{"compound": "LiPd₂H", "space_group": "No. 139", "method": "DFT (PBEsol)", "formation enthalpy [eV per atom]": -0.3}
{"compound": "C₂ON₂", "space_group": "No. 36", "method": "r2SCAN+rVV10", "formation enthalpy [eV per atom]": 0.1}
{"compound": "TaMoSb", "space_group": "No. 129", "method": "r2SCAN meta-GGA", "formation enthalpy [eV per atom]": 0.1}
{"compound": "monoclinic sodium azide", "experiment": "NaN3 (R-3m): formation enthalpy = 21.7 kJ/mol (298.15 K)", "method": "DFT (PBEsol)", "formation enthalpy [eV per atom]": -0.2}
{"compound": "LiSiBO4", "space_group": "I-4", "method": "r2SCAN+rVV10", "formation enthalpy [eV per atom]": -2.8}
{"compound": "SrAuSn3", "space_group": "P4/nmm", "method": "DFT (PBEsol)", "formation enthalpy [eV per atom]": -0.4}
{"compound": "BeTeO₄", "space_group": "No. 20", "method": "r2SCAN meta-GGA", "formation enthalpy [eV per atom]": -1.5}
{"compound": "HgPd₂Te₃", "space_group": "No. 164", "method": "r2SCAN+rVV10", "formation enthalpy [eV per atom]": -0.3}
{"compound": "Ra₂PbF₆", "space_group": "No. 139", "method": "r2SCAN+rVV10", "formation enthalpy [eV per atom]": -3.6}
{"compound": "NbS₂Cl₂", "space_group": "No. 12", "method": "vdW-DF-cx", "formation enthalpy [eV per atom]": -1.2}
{"compound": "CsCd4As2I3", "space_group": "P-4m2", "method": "r2SCAN meta-GGA", "formation enthalpy [eV per atom]": -0.7}
{"compound": "Rb₂LiCuTe₂", "space_group": "No. 115", "method": "r2SCAN+rVV10", "formation enthalpy [eV per atom]": -0.9}
{"compound": "LaPdSb₂", "space_group": "No. 129", "method": "r2SCAN+rVV10", "formation enthalpy [eV per atom]": -1.0}
{"compound": "BaPtBi", "space_group": "No. 187", "method": "DFT (PBEsol)", "formation enthalpy [eV per atom]": -0.7}
{"compound": "WIr₂", "space_group": "No. 71", "method": "r2SCAN meta-GGA", "formation enthalpy [eV per atom]": -0.2}
{"compound": "LiZnGa", "space_group": "No. 63", "method": "r2SCAN meta-GGA", "formation enthalpy [eV per atom]": -0.2}